When an isolated system of two neutral argon atoms (lowest-energy spin-unrestricted solution found) is calculated with scalar-relativistic r2SCAN, the expectation value of the total spin-squared operator S² at r = 1.6 Å is 0.00, the expectation value of the total spin-squared operator S² at r = 1.8 Å is 0.00, the expectation value of the total spin-squared operator S² at r = 2 Å is 0.00, the expectation value of the total spin-squared operator S² at r = 2.2 Å is 0.00, the expectation value of the total spin-squared operator S² at r = 2.4 Å is 0.00 and the expectation value of the total spin-squared operator S² at r = 2.6 Å is 0.00.
When an isolated pair of neutral Mg and Co atoms (lowest electronic state found, spin-unrestricted) is calculated with scalar-relativistic r2SCAN, the expectation value of the total spin-squared operator S² at r = 1 Å is 0.76, the expectation value of the total spin-squared operator S² at r = 1.1 Å is 0.77, the expectation value of the total spin-squared operator S² at r = 1.2 Å is 0.79, the expectation value of the total spin-squared operator S² at r = 1.3 Å is 0.78, the expectation value of the total spin-squared operator S² at r = 1.4 Å is 1.23 and the expectation value of the total spin-squared operator S² at r = 1.5 Å is 1.19.
When the isolated neutral Sc–Pb diatomic system (lowest-energy spin-unrestricted solution found) is calculated with scalar-relativistic r2SCAN, the expectation value of the total spin-squared operator S² at r = 0.3 Å is 0.75, the expectation value of the total spin-squared operator S² at r = 0.35 Å is 0.76, the expectation value of the total spin-squared operator S² at r = 0.4 Å is 0.76, the expectation value of the total spin-squared operator S² at r = 0.45 Å is 3.76, the expectation value of the total spin-squared operator S² at r = 0.5 Å is 0.76 and the expectation value of the total spin-squared operator S² at r = 0.6 Å is 0.77.
We ran scalar-relativistic r2SCAN on the isolated neutral Cu–Re diatomic system (lowest-energy spin-unrestricted solution found) and found that its expectation value of the total spin-squared operator S² at r = 1.4 Å is 6.01, its expectation value of the total spin-squared operator S² at r = 1.5 Å is 6.06, its expectation value of the total spin-squared operator S² at r = 1.6 Å is 6.07, its expectation value of the total spin-squared operator S² at r = 1.8 Å is 12.03, its expectation value of the total spin-squared operator S² at r = 2 Å is 12.04 and its expectation value of the total spin-squared operator S² at r = 2.2 Å is 12.05.
We ran scalar-relativistic r2SCAN on the isolated neutral V–Hg diatomic system (lowest-energy spin-unrestricted solution found) and found that its expectation value of the total spin-squared operator S² at r = 0.7 Å is 3.77, its expectation value of the total spin-squared operator S² at r = 0.8 Å is 3.77, its expectation value of the total spin-squared operator S² at r = 0.9 Å is 3.77, its expectation value of the total spin-squared operator S² at r = 1 Å is 3.77, its expectation value of the total spin-squared operator S² at r = 1.1 Å is 3.77 and its expectation value of the total spin-squared operator S² at r = 1.2 Å is 8.76.
We ran scalar-relativistic r2SCAN on an isolated pair of neutral Fe and Re atoms (lowest electronic state found, spin-unrestricted) and found that its expectation value of the total spin-squared operator S² at r = 0.3 Å is 3.76, its expectation value of the total spin-squared operator S² at r = 0.35 Å is 3.76, its expectation value of the total spin-squared operator S² at r = 0.4 Å is 0.75, its expectation value of the total spin-squared operator S² at r = 0.45 Å is 0.75, its expectation value of the total spin-squared operator S² at r = 0.5 Å is 3.77 and its expectation value of the total spin-squared operator S² at r = 0.6 Å is 8.75.
We ran scalar-relativistic r2SCAN on the isolated neutral Be–Lu diatomic system (lowest-energy spin-unrestricted solution found) and found that its expectation value of the total spin-squared operator S² at r = 0.45 Å is 0.81, its expectation value of the total spin-squared operator S² at r = 0.5 Å is 0.79, its expectation value of the total spin-squared operator S² at r = 0.6 Å is 0.77, its expectation value of the total spin-squared operator S² at r = 0.7 Å is 0.76, its expectation value of the total spin-squared operator S² at r = 0.8 Å is 0.76 and its expectation value of the total spin-squared operator S² at r = 0.9 Å is 0.76.
When an isolated pair of neutral Na and Mg atoms (lowest electronic state found, spin-unrestricted) is calculated with scalar-relativistic r2SCAN, the expectation value of the total spin-squared operator S² at r = 2.4 Å is 0.77, the expectation value of the total spin-squared operator S² at r = 2.6 Å is 0.77, the expectation value of the total spin-squared operator S² at r = 2.8 Å is 0.77 and the expectation value of the total spin-squared operator S² at r = 3 Å is 0.77.
We ran scalar-relativistic r2SCAN on an isolated pair of neutral Tc and In atoms (lowest electronic state found, spin-unrestricted) and found that its expectation value of the total spin-squared operator S² at r = 2.4 Å is 6.34.
We ran scalar-relativistic r2SCAN on the isolated neutral As–Tl diatomic system (lowest-energy spin-unrestricted solution found) and found that its expectation value of the total spin-squared operator S² at r = 0.8 Å is 0.00, its expectation value of the total spin-squared operator S² at r = 0.9 Å is 0.00, its expectation value of the total spin-squared operator S² at r = 1 Å is 0.00, its expectation value of the total spin-squared operator S² at r = 1.1 Å is 0.00, its expectation value of the total spin-squared operator S² at r = 1.2 Å is 0.00 and its expectation value of the total spin-squared operator S² at r = 1.3 Å is 0.00.
When an isolated pair of neutral Al and Te atoms (lowest electronic state found, spin-unrestricted) is calculated with scalar-relativistic r2SCAN, the expectation value of the total spin-squared operator S² at r = 0.2 Å is 0.75, the expectation value of the total spin-squared operator S² at r = 0.25 Å is 0.75, the expectation value of the total spin-squared operator S² at r = 0.3 Å is 0.75, the expectation value of the total spin-squared operator S² at r = 0.35 Å is 0.75, the expectation value of the total spin-squared operator S² at r = 0.4 Å is 3.76 and the expectation value of the total spin-squared operator S² at r = 0.45 Å is 3.76.
When the isolated neutral B–Ba diatomic system (lowest-energy spin-unrestricted solution found) is calculated with scalar-relativistic r2SCAN, the expectation value of the total spin-squared operator S² at r = 0.45 Å is 0.77, the expectation value of the total spin-squared operator S² at r = 0.5 Å is 0.78, the expectation value of the total spin-squared operator S² at r = 0.6 Å is 0.76, the expectation value of the total spin-squared operator S² at r = 0.7 Å is 0.75, the expectation value of the total spin-squared operator S² at r = 0.8 Å is 0.76 and the expectation value of the total spin-squared operator S² at r = 0.9 Å is 0.76.
When an isolated pair of neutral He and Cu atoms (lowest electronic state found, spin-unrestricted) is calculated with scalar-relativistic r2SCAN, the expectation value of the total spin-squared operator S² at r = 2 Å is 0.75, the expectation value of the total spin-squared operator S² at r = 2.2 Å is 0.75, the expectation value of the total spin-squared operator S² at r = 2.4 Å is 0.75, the expectation value of the total spin-squared operator S² at r = 2.6 Å is 0.75 and the expectation value of the total spin-squared operator S² at r = 2.8 Å is 0.75.
We ran scalar-relativistic r2SCAN on the isolated neutral Kr–Pd diatomic system (lowest-energy spin-unrestricted solution found) and found that its expectation value of the total spin-squared operator S² at r = 2.2 Å is 0.00 and its expectation value of the total spin-squared operator S² at r = 2.4 Å is 0.00.
When an isolated pair of neutral Li and Be atoms (lowest electronic state found, spin-unrestricted) is calculated with scalar-relativistic r2SCAN, the expectation value of the total spin-squared operator S² at r = 2 Å is 0.77 and the expectation value of the total spin-squared operator S² at r = 2.2 Å is 0.77.
We ran scalar-relativistic r2SCAN on an isolated pair of neutral He and Be atoms (lowest electronic state found, spin-unrestricted) and found that its expectation value of the total spin-squared operator S² at r = 1.2 Å is 0.00, its expectation value of the total spin-squared operator S² at r = 1.3 Å is 0.00, its expectation value of the total spin-squared operator S² at r = 1.4 Å is 0.00, its expectation value of the total spin-squared operator S² at r = 1.5 Å is 0.00, its expectation value of the total spin-squared operator S² at r = 1.6 Å is 0.00 and its expectation value of the total spin-squared operator S² at r = 1.8 Å is 0.00.